{"compound": "Ge2SeTe", "space_group": "Pmn21", "system": "+2.25% shear strain between [001] and [010]", "method": "r²SCAN+rVV10", "remark": "doubtful: two programs disagree under rev-vdW-DF2", "minimum distance from Se to its nearest neighbors [Å]": 2.539}
{"compound": "SSeSn", "space_group": "P2/m", "method": "PBE+D3(BJ)", "minimum distance from Se to its nearest neighbors [Å]": 2.704, "d_max from Se to its first coordination shell [Å]": 2.708}